DFT results

Within r2SCAN+rVV10, an inhibitor layer of hexanethiol (bound by HexSH + OH* → C6H13S* + H2O) on amorphous Al₂O₃ surface bearing 7.2 OH groups per nm² (1.11 nm² cell, 0.9 molecules per nm²) (remark: one patch of a glass that a learned potential made; the slab has a lower form) is found to have a mean length of the S-Al bonds to the surface of 2.22 Å, a mean Bader charge of a molecule's largest adsorbed fragment of -0.80 e and a change in the cell's dipole moment from the uninhibited surface (positive if its positive end points outward) of -0.11 e Å.